Simulation summary

1. Y3CoAl3Si2 (P-62m): GGA-PBE density 4.52 g/cm³, energy above competing phases -25 meV/atom, cohesive energy 4.83 eV/atom, states at Fermi level 0.29 per eV per atom
2. CsSc(SeO3)2 (R-3m, #166): GGA-PBE net moment 0.0 μB/atom
3. Cr3TiTe6 (P-31c, #163): r²SCAN net moment 1.0 μB/atom
4. Fe2Ni5Si (P4/mmm): r²SCAN largest atomic moment 3.05 μB, magnetisation 1.07 T, size of the spin polarisation at Fermi level 50 %, lead of parallel spins over the best other order 8 meV per magnetic atom